Simulation summary

HSE06 hybrid DFT gives AgGa$_{2}$NaO$_{4}$ (P$\bar{3}$m1) a calculated E$_{g}$^dir of 4.08 eV.
HSEsol predicts that BaO$_{3}$Zn$_{2}$ (Cmc2$_{1}$) has a calculated E$_{g}$^dir of 3.55 eV, a calculated E$_{g}$ (with SOC) of 3.55 eV, a mass density of 6.02 g/cc and an energy above the convex hull of competing phases of 9 meV/atom.
HSE06 hybrid DFT predicts that Mg$_{3}$O$_{6}$Te (R$\bar{3}$) has a calculated E$_{g}$^dir of 5.47 eV.
HSE06+D3 gives CF$_{3}$N$_{2}$O$_{3}$S$_{2}$Se$_{2}$ (P2$_{1}$/c) a calculated E$_{g}$^dir of 2.07 eV, a mass density of 3.03 g/cc and an energy above the convex hull of competing phases of 298 meV/atom.
HSE06 hybrid DFT predicts that Ag$_{2}$GeMgS$_{4}$ (I$\bar{4}$) has a calculated E$_{g}$^dir of 2.46 eV, a mass density of 4.05 g/cc and an energy above the convex hull of competing phases of -14 meV/atom.
HSE06 hybrid DFT gives Ag$_{3}$NdTe$_{3}$ (R$\bar{3}$) (remark: 4f levels left out) a calculated E$_{g}$^dir of 1.79 eV.
HSE06 hybrid DFT gives roterbärite (BiCuPdSe$_{3}$) a calculated E$_{g}$^dir of 1.06 eV.
r²SCAN+U predicts that FeKMo$_{2}$O$_{8}$ (P$\bar{3}$m1) has a calculated E$_{g}$^dir of 2.92 eV.